MgZr4C2Bi (space group P-6m2) by r2SCAN meta-GGA => calculated E_g 0.00 eV
orthorhombic ErNiC₂ (space group Amm2, no. 38) by r2SCAN meta-GGA => avg. Bader charge (Er) 1.81 e, avg. Bader charge (Ni) 0.12 e, avg. Bader charge (C) -0.96 e
tetragonal Ti₂MnIr₂CuAl₂ (space group P4̄m2, no. 115) by r2SCAN meta-GGA => average interband contribution to Im(ε) in the 800–2500 nm range 21
monoclinic Cs₂UO₂Br₄ (space group P2₁/c, no. 14) by r2SCAN+rVV10 => E above hull 0.0 meV/atom, cohesive energy per atom 4.43 eV/atom, mass per unit volume 4.82 g cm⁻³, SOC-corrected formation energy -2.303 eV/atom